Calculated properties

Calculations on a surface Hf atom (bonded to 7 O; 1.8 Å below the adsorbate-free surface's top heavy atom) beside reacted tBuCOOH (split into C5H9O2 (on Hf) and H (on O)) on hydroxylated (-111) surface of monoclinic HfO2 with 2.3 terminal and 2.3 bridging OH groups per nm² (θ = 0.76 nm⁻²) with r²SCAN ΔSCF on r²SCAN+rVV10 geometries (remark: its lab check passed, but had no case like this; its calibration, in a metal, may not carry over; other products may be lower; less sure for a transition metal in a compound) yield a BE(Hf 4f7/2) relative to E_vac of the surface prior to adsorption (single-line experimental calibration) of 21.50 eV.